Calculated properties

r2SCAN predicts that the hcp Ru(0001) / CsCl-type RuAl(110) junction (listed from the bottom up, matched at 15:8 surface cells, strained by up to 2%, close-packed rows parallel) (remark: an idealized interface) has a Ru–RuAl interlayer spacing (Ru bottom, RuAl top) of 2.23 angstrom, a minimum Ru–Al distance across the lower Ru/upper RuAl interface of 2.62 angstrom and a shortest Ru-Ru distance (between the lower Ru and the upper RuAl) of 2.55 Å.

r2SCAN gives the C11b WSi2(110)/TiN(111)/C11b WSi2(110) junction with 7 atomic layers of Ti-terminated rock-salt TiN (lowest layer named first, shared in-plane supercell holding 3:7:3 surface cells, peak strain 1%, angle between close-packed rows across the lower interface 19°, across the upper 19°) (remark: an idealized interface) an interplanar spacing across the interface between TiN and the upper WSi2 of 2.32 angstrom, a shortest N-Si contact at the top WSi2-on-TiN interface of 3.43 angstrom, a shortest N-W contact at the top WSi2-on-TiN interface of 3.66 angstrom, a shortest Ti-Si contact at the top WSi2-on-TiN interface of 2.47 angstrom and a shortest Ti-W contact at the top WSi2-on-TiN interface of 2.65 angstrom.

r²SCAN+rVV10 predicts that the L12 Al3Sc(111) / one sheet of graphene / L12 Al3Sc(111) junction (listed from the bottom up, matched at 3:16:3 surface cells, strained by up to 0.9%, each crystal's close-packed rows turned from the last one's by 30° then 30°, the two leads aligned, taking the sheet's zigzag rows) (remark: an idealized interface) has an interlayer spacing (between the lower Al3Sc and the graphene) of 3.68 Å, a shortest Al-C distance (between the lower Al3Sc and the graphene) of 3.70 Å and a shortest Sc-C distance (between the lower Al3Sc and the graphene) of 3.84 Å.

r2SCAN predicts that the CsCl-type NiAl(110) / Si-terminated fluorite CoSi2(111) junction (listed from the bottom up, strained by up to 2.8%, each crystal's close-packed rows turned from the last one's by 9°) (remark: an idealized interface) has an interlayer spacing (between the lower NiAl and the upper CoSi2) of 1.94 Å, a shortest Al–Si distance across the lower NiAl/upper CoSi2 interface of 2.43 angstrom, a shortest Al–Co distance across the lower NiAl/upper CoSi2 interface of 2.59 angstrom, a shortest Ni–Si distance across the lower NiAl/upper CoSi2 interface of 2.20 angstrom and a shortest Ni–Co distance across the lower NiAl/upper CoSi2 interface of 2.60 angstrom.

r2SCAN predicts that the fcc Al(111)/N-terminated NaCl-type TiN(111) (7 atomic layers)/fcc Al(111) stack (stacked bottom to top, max. strain 3.7%, parallel close-packed directions, aligned electrodes) (remark: an idealized interface) has an interlayer distance from the underlying Al to the TiN of 1.05 angstrom, a shortest interfacial Al-N distance, bottom Al to TiN of 1.97 angstrom and a shortest interfacial Al-Ti distance, bottom Al to TiN of 2.97 angstrom.

r2SCAN gives the fcc Cu(111)/hcp Re(0001)/fcc Cu(111) junction with 4 atomic layers of Re (stacking sequence from the bottom, 16:13:16 surface-cell match, coherency strain at most 1.1%, relative azimuthal rotation of close-packed rows between neighbours 14° then 14°, untwinned leads of identical orientation) (remark: an idealized interface) an out-of-plane separation Δz between adjacent Re and lower Cu layers of 2.30 angstrom and a smallest nearest-neighbour Cu–Re separation between the lower copper crystal and the rhenium of 2.51 angstrom.

r2SCAN gives the MnP-type NiSi(010) / 7 atomic planes of N-terminated rock-salt TiN(111) / bcc Mo(110) junction (bottom layer first, 5, 19 and 20 surface cells matched in that order, strain at most 3%, close-packed rows parallel) (remark: an idealized interface; a lower structure may exist) an interlayer spacing at the bottom NiSi/TiN interface of 1.50 angstrom, a min. Si-N interatomic distance, NiSi/TiN (bottom interface) of 1.73 angstrom, a min. Si-Ti interatomic distance, NiSi/TiN (bottom interface) of 2.66 angstrom, a min. Ni-N interatomic distance, NiSi/TiN (bottom interface) of 1.89 angstrom and a min. Ni-Ti interatomic distance, NiSi/TiN (bottom interface) of 2.70 angstrom.

r2SCAN predicts that the hcp Ru(0001) / B20 PdAl(001) junction (listed from the bottom up, matched at 15:4 surface cells, strained by up to 1%, each crystal's close-packed rows turned from the last one's by 7°) (remark: an idealized interface) has a Ru–PdAl interlayer spacing (Ru bottom, PdAl top) of 2.40 angstrom, a minimum Ru–Al distance across the lower Ru/upper PdAl interface of 2.40 angstrom and a minimum Ru–Pd distance across the lower Ru/upper PdAl interface of 2.55 angstrom.

r2SCAN gives the Si-terminated fluorite CoSi2(111) / CsCl-type IrAl(110) junction (listed from the bottom up, strained by up to 2.3%, each crystal's close-packed rows turned from the last one's by 9°) (remark: an idealized interface) an interlayer spacing (between the lower CoSi2 and the upper IrAl) of 2.09 Å, a shortest Si–Al distance across the lower CoSi2/upper IrAl interface of 2.41 angstrom, a shortest Si–Ir distance across the lower CoSi2/upper IrAl interface of 2.31 angstrom, a shortest Co–Al distance across the lower CoSi2/upper IrAl interface of 2.61 angstrom and a shortest Co–Ir distance across the lower CoSi2/upper IrAl interface of 2.76 angstrom.

r²SCAN+rVV10 gives the CsCl-type NiAl(110) / one sheet of graphene / CsCl-type NiAl(110) junction (listed from the bottom up, matched at 8:18:8 surface cells, strained by up to 1.4%, close-packed rows parallel, taking the sheet's zigzag rows) (remark: an idealized interface; a lower structure may exist) an interlayer spacing (between the graphene and the upper NiAl) of 3.63 Å, a shortest C-Al distance (between the graphene and the upper NiAl) of 3.48 Å and a shortest C-Ni distance (between the graphene and the upper NiAl) of 3.66 Å.

r2SCAN predicts that the fcc Cu(111) / 7 atomic planes of N-terminated WC-type TaN(0001) / fcc Cu(111) junction (lowest layer named first, shared in-plane supercell holding 4:3:4 surface cells, peak strain 0.4%, angle between close-packed rows across the lower interface 30°, across the upper 30°, metal on the two sides in twinned orientations) (remark: an idealized interface) has an interlayer gap between the TaN and the upper Cu of 1.65 angstrom, a minimum N–Cu separation across the TaN/upper Cu interface of 1.88 angstrom and a minimum Ta–Cu separation across the TaN/upper Cu interface of 2.91 angstrom.

r2SCAN predicts that the CsCl-type IrAl(110) / C11b WSi2(110) junction (listed from the bottom up, matched at 11:8 surface cells, strained by up to 1.9%, each crystal's close-packed rows turned from the last one's by 13°) (remark: an idealized interface) has an interlayer spacing (between the lower IrAl and the upper WSi2) of 2.34 Å, a shortest Al–Si distance across the lower IrAl/upper WSi2 interface of 2.55 angstrom, a shortest Al–W distance across the lower IrAl/upper WSi2 interface of 2.55 angstrom, a shortest Ir–Si distance across the lower IrAl/upper WSi2 interface of 2.42 angstrom and a shortest Ir–W distance across the lower IrAl/upper WSi2 interface of 2.48 angstrom.

r2SCAN gives the Ru(0001) (A3)/Al(111) (A1) heterojunction (bottom → top, ε_max = 2.2%, close-packed rows ∥) (remark: an idealized interface) a d_interlayer (bottom Ru/top Al) of 2.03 angstrom and a smallest nearest-neighbour Ru–Al separation between the lower ruthenium and upper aluminum crystals of 2.58 angstrom.

r2SCAN predicts that the fcc Ir(111)/N-terminated NaCl-type TiN(111) (11 atomic layers)/fcc Ir(111) stack (stacking sequence from the bottom, 16:13:16 surface-cell match, coherency strain at most 0.5%, relative azimuthal rotation of close-packed rows between neighbours 14° then 14°, untwinned leads of identical orientation) (remark: an idealized interface; a lower structure may exist) has an interlayer gap between the TiN and the upper Ir of 1.87 angstrom, a minimum N–Ir separation across the TiN/upper Ir interface of 1.99 angstrom and a minimum Ti–Ir separation across the TiN/upper Ir interface of 2.94 angstrom.

r2SCAN gives the bcc Mo(110) / 4 atomic planes of hcp Re(0001) / bcc Mo(110) junction (listed from the bottom up, matched at 14:15:14 surface cells, strained by up to 0.9%, each crystal's close-packed rows turned from the last one's by 11° then 11°) (remark: an idealized interface) an out-of-plane separation Δz between adjacent Re and lower Mo layers of 2.33 angstrom and a smallest nearest-neighbour Mo–Re separation between the lower molybdenum crystal and the rhenium of 2.54 angstrom.

r2SCAN predicts that the Ta-terminated rock-salt TaN(111)/fcc Al(111) interface (layers listed bottom to top, 13:16 commensurate supercell, up to 0.4% strain, close-packed directions misaligned by 14° between successive crystals) (remark: an idealized interface) has an interlayer spacing (between the lower TaN and the upper Al) of 2.32 Å, a d_min(N–Al) across the lower TaN/upper Al interface of 3.55 angstrom and a d_min(Ta–Al) across the lower TaN/upper Al interface of 2.64 angstrom.